Crystal	Case	Method	Remark	Lowest of the three C normal-mode frequencies in a rigid host [cm^-1]	Median of the three carbon vibration frequencies in the rigid-lattice approximation [cm^-1]	Frequency ν of the stiffest of the three localized C modes with the host held fixed [cm^-1]
subsurface interstitial C under the Ti(0001) surface	1.9 C atoms/nm², most stable site up to 2.15 Å deep	rev-vdW-DF2	magnetic, but relaxed without spin	579	580	620